* β-Ga2O3 [C2/m], Mn substitutional on Ga (MnGa), charge 0, spin 2, on the Ga site with 6 O at a mean 2.00 Å, about C1 symmetry, nucleus: O with 3 Ga at 1.84 to 2.03 Å and 1 Mn at 2.21 Å, 2.21 Å from the atom with the most spin: r²SCAN on HSE06 geometries net spin within the atom's Voronoi cell 0.062 electrons
* amorphous SiO2 with 4.1 OH groups/nm², O atom (in C7H6O; bonded to C, and to Si of the surface; accepting an H bond from O) of reacted benzaldehyde (inserted into a surface Si-O bond), coverage 0.69 per nm²: r²SCAN on r²SCAN+rVV10 geometries (remark: one small patch, and a learned potential made the glass; the surface is metastable, as it has a lower form; other products may be lower) O Bader charge (ground state) -1.38 e, atoms-in-molecules (AIM) charge on O with the core vacancy present and its charge counted -0.80 e, Bader electrons gained by the adsorbate upon core-hole creation (overestimates the charge transfer) 0.26